{"compound": "Ca3Ag2Ga", "space_group": "#123", "method": "r²SCAN", "lattice parameter a [Å]": 3.616, "lattice parameter c [Å]": 11.37, "density [g/cm^3]": 4.534, "mean nearest-neighbor separation [Å]": 3.178}